Simulation summary

1. surface step Ir(acac)(CO)₂* → Ir(CO)₂* + acac* on the iridium (211) surface predosed with 7.7 O per nm², 1.82 nm² cell, acac: acetylacetonate: optB88-vdW//rev-vdW-DF2 (remark: the same calculation in rev-vdW-DF2 missed its lab check on clean surfaces' barriers) transition-state level on the energy profile, with the gas-phase reactant as zero -0.53 eV, coverage-induced shift of the transition-state energy from its clean-surface value, both relative to the gas phase 3.68 eV
2. Rh(100): cyclo[CH₂CH₂CH₂CH₂CH₂CH₂]* → cyclo[CH₂CH₂CH₂CH₂CH₂CH]* + H*: RPBE//rev-vdW-DF2 transition-state level on the energy profile, with the gas-phase reactant as zero 1.03 eV
3. reaction SiH₂Cl₂* → SiH₂Cl* + Cl* on Si-terminated NbSi₂(101̄2) precovered with 3.9 N(CH₃)₂ per nm², in-plane cell area 1.53 nm²: RPBE//rev-vdW-DF2 (remark: the barrier may be far too high, as the path may not begin at the reactant's lowest pose; the layer rearranges into a higher form than its reference, and a lower one may exist; getting through the layer probably has a higher barrier; the saddle is mainly another motion than the bond's breaking; further bonds break past the saddle) transition-state level on the energy profile, with the gas-phase reactant as zero 1.48 eV
4. the reaction RuCl2(CO)3* → RuCl2(CO)2* + CO* on Ru(0001) precovered with 3.9 Cl per nm², 1.02 nm² cell: RPBE//rev-vdW-DF2 (remark: the saddle has no imaginary mode on a rigid slab; the layer rearranges into a higher form than its reference, and a lower one may exist; any barrier to entering the layer is left out) transition-state level on the energy profile, with the gas-phase reactant as zero -1.30 eV
5. WOCl₄* dissociation to WOCl₃* + Cl* over Cl-precovered (6.4 nm⁻²), Si-terminated tetragonal WSi₂(112), in-plane cell area 1.24 nm²: optB88-vdW//rev-vdW-DF2 (remark: the same calculation in rev-vdW-DF2 missed its lab check on clean surfaces' barriers; the layer has a lower arrangement that the search missed; the surface itself rearranges; may include a further rebuilding of the surface; any barrier to entering the layer is left out; only an estimate, as no saddle converged) transition-state level on the energy profile, with the gas-phase reactant as zero 0.01 eV
6. SiH₃F* → SiH₂F* + H* on Co/Si-terminated CoSi₂(110): RPBE//rev-vdW-DF2 (remark: it probably has a faster way to split; a reactant or product has no intact minimum) transition-state level on the energy profile, with the gas-phase reactant as zero 0.56 eV
7. reaction Ti(N(CH3)2)3(Cp)* → Ti(N(CH3)2)2(Cp)* + N(CH3)2* on Si-terminated C54-TiSi2(111) precovered with 17.6 Ti per nm², in-plane cell area 1.82 nm²: optB88-vdW//rev-vdW-DF2 (remark: the same calculation in rev-vdW-DF2 missed its lab check on clean surfaces' barriers; the surface itself rearranges) transition-state level on the energy profile, with the gas-phase reactant as zero -3.00 eV
8. reaction Ru(chd)(CO)3* → Ru(chd)(CO)2* + CO* on Al-terminated RuAl(100) precovered with 1.9 CH3CH(CH2)CH3 per nm², 1.61 nm² cell, chd: 1,3-cyclohexadiene: RPBE//rev-vdW-DF2 (remark: any barrier to entering the layer is left out; DFT didn't follow the whole path) transition-state level on the energy profile, with the gas-phase reactant as zero 1.19 eV
9. loss of one I atom from adsorbed CH₃CH₂I to the Mo(110) surface, leaving C₂H₅* and I*, at a PF₃ precoverage of 3.6 per nm², in-plane cell area 1.12 nm²: rev-vdW-DF2 (remark: this method missed its lab check on clean surfaces' barriers; any barrier to entering the layer is left out; further bonds break past the saddle) transition-state level on the energy profile, with the gas-phase reactant as zero -1.60 eV
10. the reaction AlI3* → AlI2* + I* on Al-terminated Al3Ti(110) precovered with 3.6 N(CH3)2 per nm², 1.4 nm² cell: rev-vdW-DF2 (remark: this method missed its lab check on clean surfaces' barriers; the barrier may be too high, as the path starts above the reactants' lowest state; the saddle has no imaginary mode on a rigid slab; the layer rearranges into a higher form than its reference, and a lower one may exist) transition-state level on the energy profile, with the gas-phase reactant as zero -0.40 eV, coverage-induced shift of the transition-state energy from its clean-surface value, both relative to the gas phase 2.03 eV